[RPBE] B substituting for Si at the Σ5 (210)[001] symmetric tilt grain boundary in fluorite NiSi2, one solute atom per 1.30 nm² (remark: not checked against measurements; the solute relaxes over 1 Å off that site): segregation energy at the most stable site, relative to a substitutional site in bulk NiSi2 (negative = favorable segregation) = -1.10 eV